DFT results

We ran r2SCAN+U on Sr₂La₂MgMnO₈ (space group Pmm2) and found that its ⟨q_Bader⟩(Sr) is 1.58 e, its ⟨q_Bader⟩(La) is 2.10 e, its ⟨q_Bader⟩(Mg) is 1.75 e, its ⟨q_Bader⟩(Mn) is 1.98 e and its ⟨q_Bader⟩(O) is -1.39 e.
We ran r2SCAN+rVV10 on C₂₀H₁₆N₄O₁₆Pr₂ (space group P1̄) and found that its ⟨q_Bader⟩(N) is -1.35 e, its ⟨q_Bader⟩(H) is 0.43 e, its ⟨q_Bader⟩(Pr) is 2.35 e, its ⟨q_Bader⟩(C) is 0.71 e and its ⟨q_Bader⟩(O) is -1.28 e.
When Nd₃TaO₇ (space group C222₁) is calculated with r2SCAN meta-GGA, the ⟨q_Bader⟩(Nd) is 2.22 e, the ⟨q_Bader⟩(Ta) is 3.03 e and the ⟨q_Bader⟩(O) is -1.38 e.
When CeVO₃ (space group P2₁/c) is calculated with r2SCAN+U, the ⟨q_Bader⟩(Ce) is 2.12 e, the ⟨q_Bader⟩(V) is 1.93 e and the ⟨q_Bader⟩(O) is -1.35 e.